DFT results

According to DFT-r2SCAN, substitutional B on a Si site at the C54 TiSi₂(001)/N-terminated wurtzite AlN(000-1) coincidence interface (one solute in every 0.79 nm², 4:9 surface cells coincident, 0.1° twist, AlN lattice strained by 2.5% and 1.9%, axes ordered from a (shortest) to c (longest)) (remark: not checked against measurements; an idealized interface, with no sites tried inside the AlN; a lower, rearranged form isn't counted; the conductor would break within itself first; the fracture surfaces are metastable) has an EFS^seg, bulk TiSi₂ substitutional site to TiSi₂ fracture surface (negative if bound) of -1.32 eV.